Crystal, Space group, System, Functional, Remark, Result
PdAu, C2/m, "neutral gold vacancy (V_Au), supercell of 36 atoms", DFT (PBEsol), -, DOS within ~0.4 eV of EF 1.036 states/eV per atom
InGaSbBi, I212121, -, DFT (PBEsol), -, DOS within ~0.4 eV of EF 0.087 states/eV per atom; mixing enthalpy with respect to I-42d In2SbBi and I-42d Ga2SbBi 12.32 meV atom⁻¹
L12 TaCo3, -, "substitutional beryllium impurity at the cobalt site (Be_Co), 4.17% Be-doped", HSE06 hybrid DFT, -, DOS within ~0.4 eV of EF 0.345 states/eV per atom
Co2Pt3, I4/mmm, -, DFT (PBEsol), -, DOS within ~0.4 eV of EF 1.091 states/eV per atom; spin polarization around the Fermi energy -47.60 %; maximum local spin moment 1.950 Bohr magnetons
ZrTiSe4, P2/m, "In substituting for Ti, 1 in 4", GFN1-xTB (tight binding), -, DOS within ~0.4 eV of EF 0.810 states/eV per atom
Sn3Ge2, Cm, "neutral tin vacancy (V_Sn) (site 1 of 6), supercell of 30 atoms", DFT-LDA, -, DOS within ~0.4 eV of EF 0.284 states/eV per atom
La2RuCo3, P63/mmc, -, r2SCAN meta-GGA, -, DOS within ~0.4 eV of EF 1.234 states/eV per atom
Ag6InSn, P-6m2, -, DFT (PBEsol), -, DOS within ~0.4 eV of EF 0.284 states/eV per atom
NbGeAs, P4/nmm, -, r2SCAN+D3(BJ), -, DOS within ~0.4 eV of EF 0.252 states/eV per atom
MoNi2Cu, P4/mmm, -, r2SCAN+rVV10, -, DOS within ~0.4 eV of EF 0.763 states/eV per atom
low-temperature orthorhombic lanthanum cuprate, -, "substitutional manganese impurity at the copper site (Mn_Cu), sublattice concentration 1/4", HSE06 hybrid DFT, "doubtful: the cells may be in different spin or electronic states, so their differences needn't come from the stated change", DOS within ~0.4 eV of EF 0.001 states/eV per atom
ZrTi2VSi8, Amm2, "neutral silicon vacancy (Vac_Si) (next to 8 Si, 2 Ti, 1 V and 1 Zr), supercell of 36 atoms", DFT (PBEsol), -, DOS within ~0.4 eV of EF 0.339 states/eV per atom
FePtNi2, P4/mmm, -, DFT (PBEsol), -, DOS within ~0.4 eV of EF 0.931 states/eV per atom; spin polarization around the Fermi energy -54.04 %; maximum local spin moment 3.036 Bohr magnetons
ZrNb2MoS8, P3m1, "Cr substituting for Nb (site 1 of 2), 1 in 6", rVV10, -, DOS within ~0.4 eV of EF 0.390 states/eV per atom; spin polarization around the Fermi energy -21.87 %; net magnetic moment of the simulation cell (spin only) 3.22 Bohr magnetons; maximum local spin moment 1.801 Bohr magnetons
Ta2Sn3Se10, P-1, "neutral tantalum vacancy (V_Ta), supercell of 30 atoms", HISS, -, DOS within ~0.4 eV of EF 0.196 states/eV per atom
Sc2RuNi, P4/mmm, "substitutional gold impurity at the nickel site (Au_Ni), sublattice concentration 1/8", r2SCAN+SOC, -, DOS within ~0.4 eV of EF 0.417 states/eV per atom